SrHfP2O8 in C2/c / r2SCAN / maximum polar LO phonon wavenumber 1205 cm⁻¹
Fe5O7 in Cm / PBEsol+U / maximum polar LO phonon wavenumber 654 cm⁻¹
RuC4O4F6 in P-1 / r2SCAN+rVV10 and HSE06 / maximum polar LO phonon wavenumber 1668 cm⁻¹
Cd5OS4 in I-4m2 / r2SCAN / maximum polar LO phonon wavenumber 395 cm⁻¹
Cd4TeSeS2 in I-42m / r2SCAN and r2SCAN+rVV10 / maximum polar LO phonon wavenumber 278 cm⁻¹
Sn4AuK3 in Pmmn / r2SCAN / maximum polar LO phonon wavenumber 182 cm⁻¹
DyKS2 in R-3m / r2SCAN and r2SCAN+rVV10 / maximum polar LO phonon wavenumber 304 cm⁻¹
NiBa2F6 in I4/mmm / r2SCAN+U and HSE06 / maximum polar LO phonon wavenumber 521 cm⁻¹
Cu2O4Se in P2_1/c / r2SCAN and HSE06 / maximum polar LO phonon wavenumber 814 cm⁻¹
In7GaO12 in C2/c / r2SCAN / maximum polar LO phonon wavenumber 629 cm⁻¹
V4FeCuO12 in C2 / r2SCAN+U and HSE06 / maximum polar LO phonon wavenumber 982 cm⁻¹
PtNi2F8 in C2/m / r2SCAN+U and HSE06 / maximum polar LO phonon wavenumber 654 cm⁻¹
Ta2La5O12 in C2/m / r2SCAN and HSE06 / maximum polar LO phonon wavenumber 696 cm⁻¹
Tl4O3 in P21/m / r2SCAN and r2SCAN+rVV10 / maximum polar LO phonon wavenumber 429 cm⁻¹
Cr2Mn3Ge3O12 in Ia-3d / r2SCAN+U and HSE06 / maximum polar LO phonon wavenumber 824 cm⁻¹
W2ZnLa2Ba2O12 in R-3 / r2SCAN / maximum polar LO phonon wavenumber 842 cm⁻¹
Ga2CuAsSe2 in Cmc2_1 / r2SCAN / maximum polar LO phonon wavenumber 291 cm⁻¹
HgAg2GeS4 in Pc / r2SCAN / maximum polar LO phonon wavenumber 392 cm⁻¹
SnGe2O6 in C2/c / r2SCAN / maximum polar LO phonon wavenumber 1005 cm⁻¹
scheelite-type AgIO4 / r2SCAN / maximum polar LO phonon wavenumber 807 cm⁻¹
LuSeO3Cl in Pnma / r2SCAN / maximum polar LO phonon wavenumber 908 cm⁻¹
monoclinic Ga2Se3 / r2SCAN / maximum polar LO phonon wavenumber 298 cm⁻¹
Ga4B6O15 in R3 / r2SCAN / maximum polar LO phonon wavenumber 1462 cm⁻¹
SnAu2S3 in Cmc2_1 / r2SCAN and r2SCAN+rVV10 / maximum polar LO phonon wavenumber 389 cm⁻¹